Simulation summary

AlN(10-10) with coadsorbed NH2 and H, one on each first-layer Al and N atom, respectively, Cl atom (bonded to B) of intact adsorbed BCl3, 1.08 nm⁻² coverage by r2SCAN+rVV10 => Cl–B bond length 1.83 Å, z − z(top heavy atom of the adsorbate-free surface) 2.9 Å